r²SCAN on HSE06 geometries gives Nb at the Hf position complexed with a native O interstitial in monoclinic HfO2 (charge 0, spin 1/2, about C1 symmetry, nucleus: Hf with 8 O at 2.04 to 2.36 Å, 2.18 Å from the atom with the most spin) (remark: this charge is never the stable one; the isotropic part lacks core polarization) a Hf-177 isotropic HFCC of -19.4 MHz and a ¹⁷⁷Hf anisotropic hyperfine parameter b (A∥ = a + 2b) of -0.64 MHz.